Task: estimate the r2SCAN result for N on O's site next to Si on Hf's site in HfSiO4 (I41/amd) (charge +1) (remark: such values missed their lab check).
Answer: defect-induced change in the 1s binding energy of one oxygen atom 2.0 Å from the center of the defect (initial-state model, relative to the perfect crystal) 2.36 eV, defect-induced change in the 1s binding energy of one oxygen atom 2.1 Å from the center of the defect (initial-state model, relative to the perfect crystal) 0.99 eV, initial-state O 1s BE shift vs. pristine bulk (one atom at 2.3 Å from the defect center, lower-valued of 2 distinct environments there) 0.46 eV, initial-state O 1s core-level binding energy shift relative to the pristine crystal for an atom 2.3 Å from the defect center (higher value of 2 inequivalent site types at that distance) 0.54 eV, initial-state O 1s BE shift vs. pristine bulk (one atom at 2.8 Å from the defect center, lower-valued of 2 distinct environments there) -0.70 eV and initial-state O 1s core-level binding energy shift relative to the pristine crystal for an atom 2.8 Å from the defect center (higher value of 2 inequivalent site types at that distance) 0.77 eV

Q: What does LDA on r2SCAN+rVV10 geometries give for a free-standing (100) film of 6 cation layers cut from body-centred tetragonal (P42/mnm) ZnO (indexed on a 5.5 × 5.5 × 3.3 Å cell, 2×1 cell, with 4 H2O taken up on each face per 36 Å² cell) (remark: the same calculation in r2SCAN+rVV10 missed its lab check)?
A: The specific surface energy (mean of both faces, relative to the crystal and free H2O at 0 K) is -1.53 J/m² and the reaction energy per H2O taken up by the bare film (negative if exothermic) is -1.288 eV.